Ru(0001) with 1 ML of H in fcc sites, Ga atom (in a molecule with no bond to the surface; bonded to 3 C) of intact adsorbed GaEt3, coverage 0.99 per nm² by r²SCAN+rVV10 -> bond length Ga-C 1.98 Å, height above the adsorbate-free surface's top heavy atom 3.7 Å